Computed values

compound  space group  method  result
MgGa2Te2Se2  C2  r2SCAN+rVV10  G-modulus 19 GPa; Young's modulus E 49 GPa
IrCo3  C2/m  DFT (r2SCAN)  E_form 0.03 eV atom⁻¹